PBE0-D3(BJ)//ωB97X-D3(BJ) gives the gas-phase ion-pair formation e⁻ + As(NH2) → As⁺ + NH2⁻ + e⁻ (remark: not checked against measurements; a ground state's spin is unsure; an atom's spin-orbit lowering may be too small) a thermodynamic threshold (T = 0 K) of 11.92 eV.
DFT-HSE06 predicts that an O atom (bonded to 2 Si at 1.60 to 1.64 Å with an angle of 149°; 3.0 Å from the defect's centre; 4.2 Å into the amorphous SiO2 from the interface) at interstitial H (charge -1; 4.5 Å into the amorphous SiO2 from the interface) in a stack of SiO2 on (001) silicon (model 3) (remark: one small model of the interface) has an oxygen partial atomic charge (IAO scheme, ground state) of -0.93 e.
RPBE//rev-vdW-DF2 predicts that the reaction MoH2Cp2* + H* → MoHCp2* + H2* on Mo(111) (remark: this method puts whole depositions too far uphill) has a surface reaction energy ΔE, each adsorbate in its own cell of -0.70 eV.
HSE06+rVV10 on r2SCAN+rVV10 geometries gives Sb single atom + 2 V_S2 (adjacent columns) in free-standing 1H-MoS2 monolayer (remark: not checked against measurements; leaving the opening costs more) a barrier to cross the sheet from its landing position of 2.05 eV.
DD-RSH-CAM gives the point defect Zn(i) in InN a closest zinc–nitrogen distance, charge state +2 of 2.03 Å.
PBE0-D3(BJ) on r2SCAN+rVV10 geometries predicts that one N2 molecule in non-crystalline Ta2O5 (at the limiting aperture of a single model cell, centered 2.17 Å from the closest atom of the undeformed glass, with a nearest contact of 2.43 Å from diffusant N to network O) (remark: not checked against measurements; a learned potential made the glass; what the saddle joins is unconfirmed; the top is approximate, as no saddle converged) has a permeation activation energy EP (maximum along the most favorable pathway through the glass, measured from the free gas) of 2.90 eV and a diffusion barrier (highest point on the lowest-barrier path through the glass, relative to the lowest-energy site) of 2.56 eV.
PBE0-D3(BJ)//ωB97X-D3(BJ) predicts that gaseous YBr2 (name: yttrium dibromide) (remark: not checked against measurements) has a vertical IE of 6.64 eV, an adiabatic ionization energy of 6.52 eV, a vertical electron affinity of 1.35 eV, an adiabatic electron affinity (EA_a) of 1.47 eV and a VDE of the anion of 1.57 eV.
DFT-r2SCAN predicts that an O atom (bonded to 3 Ga; 2.98 Å from the defect) at an O vacancy holding two H (charge +2; as one H on metal and a hydroxyl; the missing O was bonded to 2 Ga and 2 Zn; nearest metals Ga at 1.8 Å, Zn at 2.2 Å, Ga at 2.3 Å, Zn at 2.5 Å and Ga at 3.2 Å) in amorphous Ga-Zn-O with Ga:Zn = 5:1 (remark: such values missed their lab check; a learned potential made the glass; the sign means little, as η is near 1) has a ¹⁷O NMR quadrupolar coupling parameter C_Q of 5.32 MHz and a η (EFG) of 0.96.